Computed values

At the PBEsol level, AlN (wurtzite) ((0001) thin film under +1% biaxial strain) (remark: the same calculation in r2SCAN+rVV10 missed its lab check) shows an in-plane optical dielectric constant (perpendicular to c) of 4.57 and an electronic dielectric constant along [0001] of 4.78.
According to scalar-relativistic r²SCAN, a neutral As atom interacting with a neutral Sr atom in vacuum (lowest-energy spin-unrestricted solution found) has an excess of α over β electrons at an interatomic distance of 0.3 Å of 1, an excess of α over β electrons at an interatomic distance of 0.35 Å of 1, an excess of α over β electrons at an interatomic distance of 0.45 Å of 1, an excess of α over β electrons at an interatomic distance of 0.5 Å of 1, an excess of α over β electrons at an interatomic distance of 0.6 Å of 3 and an excess of α over β electrons at an interatomic distance of 0.7 Å of 1.
According to RPBE-D3//r²SCAN+rVV10, octafluorocyclobutane adsorbed on a free monolayer of WSe2 (molecularly adsorbed at 0.66 per nm²) (remark: not checked against measurements) has an adsorption energy, defined as E(adsorbate/surface) − E(surface) − E(free adsorbate) of -0.26 eV.
According to LAK on r²SCAN geometries, a Zn atom (neighbours O at 2.00, 2.03, 2.05 and 2.23 Å; H at 1.79 Å; nearest metal In at 2.93 Å; 1.79 Å from the defect) at interstitial H (charge -1; as H on metal; nearest metals Zn at 1.8 Å, In at 1.9 Å, Zn at 2.5 Å, In at 3.4 Å and Zn at 3.5 Å) in a-InGaZnO4 cooled at a rate of 3 × 10¹² K/s (remark: such values missed their lab check; a learned potential made the glass; usually not the lowest form at this charge; includes a lasting rearrangement of the glass) has a nuclear quadrupole coupling constant C_Q of ⁶⁷Zn of 27.3 MHz and a quadrupolar asymmetry parameter ηQ of 0.31.
According to DD-r²SCAN, a Se substitutional on O (SeO) in alpha-quartz silicon dioxide (overall spin moment 1 μB when the defect charge is +1, 0 μB when it is 0) has a (+/0) charge transition level above the VBM of 3.75 eV and a (+/0) charge transition level below the CBM of 6.83 eV.
According to CCSD(T)//ωB97X-D3(BJ), the reaction PdO(OH)(g) + e⁻ → PdO⁺(g) + OH⁻(g) + e⁻ (remark: not checked against measurements) has an Eth (thermochemical, 0 K) of 9.88 eV.
According to transition-state theory on RPBE//r²SCAN+rVV10, the etch step PF3(g) → F (on 2 Hf) + PF2 (on 1 Hf and 1 O) (PF3 breaking its P-F bond) on adsorbate-free m-HfO2(001) (cell area 1.06 nm²) (remark: not checked against measurements; the surface is metastable, as it has a lower form) has a log10 of the rate per vacant site in s⁻¹ for barrier crossing from the gas phase, 1 Torr and 600 °C of -1.2.
According to RPBE on rescaled r²SCAN geometries, the V_Ru–P complex in RuAl (ruthenium aluminide) in Pm-3m, No. 221 (remark: not checked against measurements) has a common logarithm of the vacancy content per matrix atom that puts half of the P in P–vacancy complexes at 100 °C of -59.8, a common logarithm of the vacancy content per matrix atom that puts half of the P in P–vacancy complexes at 400 °C of -33.8 and a common logarithm of the vacancy content per matrix atom that puts half of the P in P–vacancy complexes at 800 °C of -21.8.
According to RPBE//r²SCAN+rVV10, the etch step *IrO2 + *O → IrO3(g) (the Ir is an adatom, and takes O from the terrace) on (111) surface of iridium carrying 1.0 O per nm² on the terrace (cell area 1.02 nm²) (remark: not checked against measurements; a higher saddle may lie on the way; the open-shell product is less sure) has an overall activation barrier including product desorption (maximum energy increase from any state to a subsequent one) of 2.33 eV.
At the B2GP-PLYP-D3(BJ)//ωB97X-D3(BJ) level, the gas-phase dissociative electron attachment e⁻ + SnMe2F → SnMeF + CH3⁻ (remark: not checked against measurements) shows an Eth (thermochemical, 0 K) of 1.27 eV.
At the transition-state theory on HSE06-D3(BJ)//r²SCAN+rVV10 level, the reaction C4H12NOSi* + H* → C4H13NOSi at a full inhibitor layer of bis(dimethylamino)dimethylsilane (bound by SiMe2(NMe2)2 + H* → SiC4H12N* + C2H7N; 2.0 per nm²) on a-TiO2 with an OH site density of 4.1 sites/nm² (supercell area of 1.46 nm²) (remark: r2SCAN+rVV10 missed its lab check on layers' densities and losses; a higher saddle may lie on the way; one patch of a glass that a learned potential made) shows an Arrhenius activation energy for the forward reaction (250 °C) of 0.77 eV, a log10 k_fwd (k_fwd in s⁻¹) at 250 °C of 4.6 and a decadic logarithm of the reverse reaction rate constant, k in s⁻¹, at 250 °C of 6.0.
According to r²SCAN+rVV10, Ca-doped polar orthorhombic ZrO2 (Pca2₁) with Ca on 3.12% of cation sites and charge-compensating vacancies on 1.56% of O sites (uniform switching through the tetragonal structure, (001) film, ε_biax = +1%, one quasirandom Zr31CaO63 cell) has a transition-state volume per cation of 34.59 Å³ and a computed VBM–CBM gap (at the transition state) of 4.28 eV.